Calculated properties

According to r2SCAN meta-GGA, Ru5CuSi4 (space group P4/mmm) has a nearest neighbours (Ru–Si) of 2.43 Å and a nearest neighbours (Ru–Cu) of 2.62 Å.

According to r2SCAN + spin-orbit coupling, La8Si5ON14 (space group P-1) has a valence spin splitting of 0.00 meV, a valence spin splitting coefficient α of 0.00 eV Å, a conduction spin splitting of 0.00 meV and a conduction spin splitting coefficient α of 0.00 eV Å.

According to r2SCAN+rVV10, C10H18BF3NO3PS (space group P-1) has a nearest neighbours (C–H) of 1.08 Å, a nearest neighbours (C–F) of 1.34 Å, a nearest neighbours (C–N) of 1.35 Å, a nearest neighbours (B–N) of 1.43 Å, a nearest neighbours (O–S) of 1.45 Å and a nearest neighbours (C–P) of 1.80 Å.

According to r2SCAN meta-GGA, CuPtSbS3 (space group P212121) has a nearest neighbours (Cu–S) of 2.26 Å, a nearest neighbours (Pt–S) of 2.32 Å and a nearest neighbours (Sb–S) of 2.56 Å.